Computed values

a-TiSi2O6, one CO2 molecule, at one cell's bottleneck, in a ring of 7 Si and 7 O atoms, centred 1.74 Å from the nearest atom of the undisturbed glass, closest contact C to O 2.56 Å, at the transition state | r²SCAN+rVV10 (remark: a learned potential made the glass; for the intact gas, which may also react with the glass) | QTAIM charge of the molecule -0.05 e | largest bond distance within the molecule 1.171 Å | largest atomic displacement u_max (glass atoms only) 1.04 Å | distortion energy of the glass matrix 0.42 eV
a-Ta3N5, one H2 molecule, guest stationary in the most stable position of one cell, its centre 2.58 Å from the nearest atom of the empty glass, nearest guest–host pair H–N at 2.45 Å | r²SCAN+rVV10 (remark: a learned potential made the glass; for the intact gas, which may also react with the glass) | QTAIM charge of the molecule -0.02 e | bond length of the molecule 0.745 Å | largest atomic displacement u_max (glass atoms only) 0.05 Å | distortion energy of the glass matrix 0.03 eV
bridged organosilica glass (SiCOH) with 25% CH2 and 75% O bridges (simulated as Si32C16O48H32), one HF molecule, at one cell's bottleneck, in a ring of 8 Si, 2 C and 6 O atoms, centred 2.17 Å from the nearest atom of the undisturbed glass, closest contact H to O 1.57 Å, at the transition state | r²SCAN+rVV10 (remark: the glass is a bond-switching model) | QTAIM charge of the molecule -0.06 e | bond length of the molecule 0.959 Å | largest atomic displacement u_max (glass atoms only) 0.44 Å | distortion energy of the glass matrix 0.22 eV
Si-rich a-SiN:H with 13 at.% H (Si52N56H16 model), one H2 molecule, most stable site in a single supercell, center 2.73 Å from the nearest unperturbed host atom, shortest guest–host distance d(H–H) = 2.65 Å, static | r²SCAN+rVV10 (remark: the glass is a bond-switching model) | QTAIM charge of the molecule -0.01 e | bond length of the molecule 0.748 Å | largest atomic displacement u_max (glass atoms only) 0.02 Å | distortion energy of the glass matrix 0.00 eV